Compound & Symmetry & Case & Method & Remark & Result \\
\hline
clean Ru(0001) & - & reaction [C7H5O]* + Hf(NMe2)4 → NMe2* + [C7H5O]Hf(NMe2)3* (Hf(NMe2)4 = tetrakis(dimethylamido)hafnium) at a full inhibitor layer of benzaldehyde (bound by benzaldehyde → C7H5O* + ½ H2; 2.5 per nm²), less one molecule per cell,, 1.57 nm² supercell & r²SCAN+rVV10 & not checked against measurements; from a constrained structure, not a true saddle; the true top may be higher & TS energy relative to separated reactants -0.94 eV \\
Co & P63/mmc & free-standing 0.46 nm diameter [2-1-10] nanowire, 4 atoms per repeat & DFT (PBEsol) & - & electronic density of states at the Fermi energy, N(EF) 1.51 states/(eV atom) \\
α-quartz SiO2(0001) with 9.7 geminal silanols per nm² & - & ordered monolayer of the aminosilane C12H29NSi (O-H* + R-SiMe2(NMe2) → O-SiMe2R* + HNMe2, R = octyl), 1.95 molecules per nm², 2 per cell & rev-vdW-DF2 & this kind of calculation missed its lab check & molecular layer thickness, taken as the vertical distance from the uncoated surface's top atom to the layer's top atom, H not counted 6.5 Å \\
the reaction cyclo[CCCH2CH2CCHCH2CH]* → cyclo[CCCH2CH2CCCH2CH]* + H* on Rh(211) & - & - & harmonic transition-state theory on RPBE//rev-vdW-DF2 & - & log10(k1/s⁻¹), forward step, T = 200 °C 8.2; log10(k1/s⁻¹), forward step, T = 300 °C 9.0; log10(k1/s⁻¹), forward step, T = 400 °C 9.6; log10 of the reverse rate coefficient in s⁻¹ per surface site at 300 °C, for unit coverages of the reacting species 4.4 \\